Calculated properties

According to r²SCAN on HSE06 geometries, a Nb_i center in diamond cubic Si (charge 0, spin 1/2, about C3v symmetry, nucleus: Nb with 10 Si at 2.45 to 2.81 Å, part of the defect and with the most spin) (remark: transition-metal guests' couplings missed their lab check; sensitive to the k-mesh; the orbital term is left out, and may be large; in a test radical the isotropic part was over 25% off the all-electron value) has an axial ⁹³Nb hyperfine coupling b (A∥ = a + 2b) of 19.7 MHz.